Calculated properties

RuPt in P-6m2 (at 8 GPa) was studied in rev-vdW-DF2, where its computed electronic band gap equals 0.00 eV.

Within r²SCAN, Mn2VPO7 in Cm is found to have a total magnetic moment per atom of 0.91 μB per atom.